First-principles data

Compound, Space group, Method, Result
CaLaTe2, P4/mmm, r2SCAN+rVV10, Im ε_inter at ħω = 3 eV 1.7; Im ε_inter at ħω = 5 eV 8.6
Sr4Au2Bi5, P2/m, r2SCAN+rVV10, Im ε_inter at ħω = 0.5 eV 40; Im ε_inter at ħω = 0.75 eV 36; Im ε_inter at ħω = 1 eV 31; Im ε_inter at ħω = 1.25 eV 21; Im ε_inter at ħω = 1.5 eV 18; Im ε_inter at ħω = 2 eV 12